When Ta on the Hf site in ferroelectric orthorhombic HfO₂ is calculated with hybrid DFT (HSE06), the closest tantalum–oxygen distance, charge state +1 is 1.92 angstrom, the off-center displacement of Ta (charge state +1) is 0.02 angstrom, the closest tantalum–oxygen distance, charge state 0 is 2.01 angstrom, the off-center displacement of Ta (charge state 0) is 0.03 angstrom, the closest tantalum–oxygen distance, charge state -1 is 2.11 angstrom and the off-center displacement of Ta (charge state -1) is 0.06 angstrom. When Ta on Hf's site in HfZrO4 (Cmmm) is calculated with hybrid DFT (HSE06), the closest tantalum–oxygen distance, charge state +1 is 1.98 angstrom, the off-center displacement of Ta (charge state +1) is 0.01 angstrom, the closest tantalum–oxygen distance, charge state 0 is 2.01 angstrom, the off-center displacement of Ta (charge state 0) is 0.00 angstrom, the closest tantalum–oxygen distance, charge state -3 is 1.99 angstrom and the off-center displacement of Ta (charge state -3) is 0.37 angstrom.